Computed values

Within r²SCAN+D3(BJ), monoclinic BiSAt (#11) (+1.5% axial strain in the [100] direction) (remark: without LO-TO splitting) is found to have a top zone-centre optical mode of 251 cm⁻¹. Within HSE06 hybrid DFT, LaNiBi2 (P4/nmm) (on the lattice of LaPdBi2) (remark: without LO-TO splitting) is found to have a top zone-centre optical mode of 152 cm⁻¹. Within DFT (PBEsol), orthorhombic Sn2OFBr (#67) (+1.8% shear, axes [010] and [001]) (remark: without LO-TO splitting) is found to have a top zone-centre optical mode of 417 cm⁻¹. Within DFT (PBEsol), hexagonal Ni2Co3Pd (#187) ((11-20) in-plane biaxial strain of -1%) (remark: without LO-TO splitting) is found to have a top zone-centre optical mode of 316 cm⁻¹. Within DFT (PBEsol), orthorhombic SrYAgSe3 (#63) (remark: without LO-TO splitting) is found to have a top zone-centre optical mode of 193 cm⁻¹. Within DFT (PBEsol), TaAg2 (Cmcm) (remark: without LO-TO splitting) is found to have a top zone-centre optical mode of 185 cm⁻¹. CoN (F-43m) (-4.5% uniaxial strain along [110]) was studied in HSE06 hybrid DFT (remark: without LO-TO splitting), where its top zone-centre optical mode equals 733 cm⁻¹. Within DFT (PBEsol), ZrMnCoGe (F-43m) (-3% biaxial strain in the (001) plane) (remark: without LO-TO splitting) is found to have a top zone-centre optical mode of 265 cm⁻¹.